DFT results

| Compound | Space group | Method | Conduction-band density-of-states effective mass [m_e] | CB effective density of states at 300 K [per cm³] | ΔE to next CB (same spin) [eV] | Effective mass of holes [m_e] | Hole DOS effective mass [m_e] | Effective density of states at the valence band edge at 300 K [per cm³] |
|---|---|---|---|---|---|---|---|---|
| orthorhombic KCoZrS3 | #63 | r²SCAN | 3.9 | 1.9e+20 | 0.00 | 0.63 | 1.8 | 5.8e+19 |